Simulation summary

## Zr2NbPd (P4/mmm)
DFT-r2SCAN results
Zr–Pd nearest-neighbor distance: 2.92 angstrom
Zr–Nb nearest-neighbor distance: 2.93 angstrom

## C$_{14}$H$_9$BrOS (P2$_1$)
r2SCAN+rVV10 results
C–H nearest-neighbor distance: 1.08 angstrom
C–O nearest-neighbor distance: 1.37 angstrom
nearest-neighbour spacing d(C–C): 1.38 angstrom
C–S nearest-neighbor distance: 1.76 angstrom
C–Br nearest-neighbor distance: 1.90 angstrom

## SrAlIO$_6$ (P$\bar{3}$1c)
DFT-r2SCAN results
I–O nearest-neighbor distance: 1.88 angstrom
Al–O nearest-neighbor distance: 1.91 angstrom
Sr–O nearest-neighbor distance: 2.53 angstrom

## Zr2Al4C5 (R-3m)
DFT-r2SCAN results
Al–C nearest-neighbor distance: 1.94 angstrom
Zr–C nearest-neighbor distance: 2.36 angstrom

## Bi$_2$Cu$_2$ScO$_4$S$_2$ (I4/mmm)
r2SCAN+rVV10 results
Bi–O nearest-neighbor distance: 2.20 angstrom
Sc–O nearest-neighbor distance: 2.26 angstrom
Cu–S nearest-neighbor distance: 2.33 angstrom

## LaMgSi (I4/mmm)
DFT-r2SCAN results
Mg–Si nearest-neighbor distance: 2.95 angstrom
La–Si nearest-neighbor distance: 3.13 angstrom

## Sr$_5$Bi$_2$Te$_2$S$_6$ (P$\bar{3}$m1)
r2SCAN+rVV10 results
Sr–S nearest-neighbor distance: 2.99 angstrom
Bi–Te nearest-neighbor distance: 3.03 angstrom

## magnesium aluminum oxide MgAl$_2$O$_4$ (P3m1)
DFT-r2SCAN results
Al–O nearest-neighbor distance: 1.81 angstrom
Mg–O nearest-neighbor distance: 1.91 angstrom

## thallium ruthenium bromide Tl$_3$RuBr$_7$ (P1)
r2SCAN+rVV10 results
Ru–Br nearest-neighbor distance: 2.42 angstrom
Tl–Br nearest-neighbor distance: 3.19 angstrom

## silver telluride Ag$_3$Te$_2$ (P$\bar{4}$2$_1$m)
r2SCAN+rVV10 results
Ag–Te nearest-neighbor distance: 2.81 angstrom

## La2Ir4CuGa3 (P-4m2)
DFT-r2SCAN results
Ir–Ga nearest-neighbor distance: 2.48 angstrom
Ir–Cu nearest-neighbor distance: 2.54 angstrom
La–Ir nearest-neighbor distance: 3.23 angstrom

## Rb3NpV2Se6 (C2/m)
r2SCAN+rVV10 results
V–Se nearest-neighbor distance: 2.65 angstrom
Np–Se nearest-neighbor distance: 2.83 angstrom
Rb–Se nearest-neighbor distance: 3.29 angstrom

## sodium yttrium zirconium sulfide NaYZrS$_4$ (P2/m)
DFT-r2SCAN results
Zr–S nearest-neighbor distance: 2.54 angstrom
Y–S nearest-neighbor distance: 2.70 angstrom
Na–S nearest-neighbor distance: 2.95 angstrom

## Yb2NCl3 (P-1)
DFT-r2SCAN results
nearest-neighbour spacing d(N–N): 1.38 angstrom
Yb–N nearest-neighbor distance: 2.26 angstrom
Yb–Cl nearest-neighbor distance: 2.67 angstrom

## Mn-Pt compound MnPt$_2$ (Cmcm)
DFT-r2SCAN results
Mn–Pt nearest-neighbor distance: 2.67 angstrom
nearest-neighbour spacing d(Pt–Pt): 2.73 angstrom

## La-Ag-Sn compound La$_3$Ag$_4$Sn$_2$ (C2/m)
DFT-r2SCAN results
nearest-neighbour spacing d(Ag–Ag): 2.75 angstrom
Ag–Sn nearest-neighbor distance: 2.80 angstrom
La–Ag nearest-neighbor distance: 3.32 angstrom

## C$_{17}$H$_{17}$FO$_2$ (P$\bar{1}$)
r2SCAN+rVV10 results
C–H nearest-neighbor distance: 1.08 angstrom
C–O nearest-neighbor distance: 1.22 angstrom
nearest-neighbour spacing d(C–C): 1.33 angstrom
C–F nearest-neighbor distance: 1.36 angstrom

## rubidium praseodymium holmium telluride Rb$_3$Pr$_2$HoTe$_6$ (C2/m)
r2SCAN+rVV10 results
Ho–Te nearest-neighbor distance: 3.10 angstrom
Pr–Te nearest-neighbor distance: 3.20 angstrom
Rb–Te nearest-neighbor distance: 3.60 angstrom

## sodium calcium lanthanum oxide NaCa$_2$LaO$_4$ (P2/m)
DFT-r2SCAN results
Ca–O nearest-neighbor distance: 2.36 angstrom
La–O nearest-neighbor distance: 2.39 angstrom
Na–O nearest-neighbor distance: 2.44 angstrom

## cesium magnesium neptunium sulfide Cs$_2$MgNp$_2$S$_6$ (C2/m)
r2SCAN+rVV10 results
Mg–S nearest-neighbor distance: 2.67 angstrom
Np–S nearest-neighbor distance: 2.70 angstrom
Cs–S nearest-neighbor distance: 3.47 angstrom

## scandium arsenide Sc$_4$As$_3$ (I$\bar{4}$3d)
DFT-r2SCAN results
Sc–As nearest-neighbor distance: 2.72 angstrom

## Ta-V-Al compound Ta$_3$V$_8$Al (R3m)
DFT-r2SCAN results
nearest-neighbour spacing d(V–V): 2.46 angstrom
Ta–V nearest-neighbor distance: 2.91 angstrom
V–Al nearest-neighbor distance: 2.92 angstrom

## Ag-Zn-Ga compound Ag$_2$Zn$_3$Ga (P$\bar{1}$)
DFT-r2SCAN results
Zn–Ga nearest-neighbor distance: 2.69 angstrom
Ag–Zn nearest-neighbor distance: 2.71 angstrom
nearest-neighbour spacing d(Zn–Zn): 2.71 angstrom

## C$_{12}$H$_{26}$Cl$_4$N$_2$O$_2$Pt (P$\bar{1}$)
r2SCAN+rVV10 results
N–H nearest-neighbor distance: 1.01 angstrom
H–C nearest-neighbor distance: 1.09 angstrom
N–C nearest-neighbor distance: 1.29 angstrom
C–O nearest-neighbor distance: 1.32 angstrom
N–Pt nearest-neighbor distance: 2.02 angstrom
Pt–Cl nearest-neighbor distance: 2.33 angstrom

## La-Pd-Sn compound LaPd$_9$Sn$_2$ (P4/mmm)
DFT-r2SCAN results
Pd–Sn nearest-neighbor distance: 2.80 angstrom
nearest-neighbour spacing d(Pd–Pd): 2.81 angstrom
La–Pd nearest-neighbor distance: 2.90 angstrom

## Sc-Pd-Pt-In compound ScPdPtIn (F$\bar{4}$3m)
DFT-r2SCAN results
Pd–In nearest-neighbor distance: 2.83 angstrom
Sc–Pd nearest-neighbor distance: 2.83 angstrom
Sc–Pt nearest-neighbor distance: 2.83 angstrom

## CaCmV$_2$O$_6$ (Pc)
r2SCAN+U results
V–O nearest-neighbor distance: 1.87 angstrom
Ca–O nearest-neighbor distance: 2.35 angstrom
nearest-neighbour distance d(Cm–O): 2.35 angstrom

## Yb2Cu4As3 (P-62m)
DFT-r2SCAN results
Cu–As nearest-neighbor distance: 2.34 angstrom
Yb–As nearest-neighbor distance: 2.78 angstrom

## C18H14Cl2N2O2 (P-1)
r2SCAN+rVV10 results
H–O nearest-neighbor distance: 0.98 angstrom
H–N nearest-neighbor distance: 1.04 angstrom
C–H nearest-neighbor distance: 1.08 angstrom
C–O nearest-neighbor distance: 1.23 angstrom
C–N nearest-neighbor distance: 1.32 angstrom
nearest-neighbour spacing d(C–C): 1.38 angstrom

## Y3ZrS6 (R-3)
DFT-r2SCAN results
Zr–S nearest-neighbor distance: 2.58 angstrom
Y–S nearest-neighbor distance: 2.69 angstrom

## silver indium hafnium sulfide AgInHfS$_3$ (Cmcm)
DFT-r2SCAN results
Ag–S nearest-neighbor distance: 2.50 angstrom
Hf–S nearest-neighbor distance: 2.53 angstrom
In–S nearest-neighbor distance: 2.66 angstrom

## cerium rhodium silicide Ce$_3$Rh$_3$Si$_2$ (Pnma)
DFT-r2SCAN results
Rh–Si nearest-neighbor distance: 2.39 angstrom
Ce–Rh nearest-neighbor distance: 2.81 angstrom